LAK on r2SCAN geometries predicts that a Zn atom (bonded to 4 O; 2.89 Å from the defect) at an O vacancy with one H 3.8 Å away (charge -1; as H on metal; the missing O was bonded to 2 Ga and 1 Zn; the metals nearest to the vacant site are Zn at 1.7 Å, Ga at 1.8 Å, Zn at 2.1 Å, Zn at 2.4 Å and Zn at 2.8 Å) in amorphous Ga-Zn mixed oxide with a molar Ga-to-Zn ratio of 1:2 (remark: such values missed their lab check; a learned potential made the glass; metals trap two of the electrons, and in HSE06 such forms are almost never as stable as charge +1) has a quadrupole coupling C_Q of ⁶⁷Zn of 24.7 MHz. HSE06 on r2SCAN geometries gives an In atom (bonded to 5 O; to 6 O without the defect; 2.07 Å from the defect) at an O vacancy (charge 0; the missing O was bonded to 3 In; nearest metals In at 1.7 Å, In at 1.8 Å, In at 2.1 Å, In at 3.5 Å and In at 3.8 Å) in amorphous In-Zn oxide (In:Zn = 5:1) (remark: such values missed their lab check, which had only other elements; a learned potential made the glass; it may ionize in a larger cell) a quadrupole coupling C_Q of ¹¹⁵In of 213 MHz. r2SCAN+rVV10 gives the reaction O-Hf(OiPr)3* → O-Hf(OH)(OiPr)2* + MeCH=CH2 (alkene elimination; following O-H* + Hf(OiPr)4 → O-Hf(OiPr)3* + iPrOH; the grafted Hf is bonded to one O and one OH of the surface) on α-cristobalite SiO2(101) slab with 4.9 single Si–OH groups per square nanometer of surface (slab area 1.63 nm² per cell) a zero-point correction to the activation barrier of -0.16 eV and a zero-point correction to the reaction energy (to the separated products) of -0.13 eV. PBEsol on r2SCAN geometries predicts that tungsten diffusion via vacancies in purple gold (AuAl2) [Fm-3m] (substitutional on the Al site, paired with an Al vacancy, chemical potentials limited by the elemental phases or spontaneous vacancy formation, competing compounds neglected) (remark: the same calculation in r2SCAN missed its lab check; diffusion in real samples may be far faster) has an activation energy of diffusion with equilibrium vacancies (Au-rich) of 2.56 eV and an activation energy of diffusion with equilibrium vacancies (Al-rich) of 3.24 eV.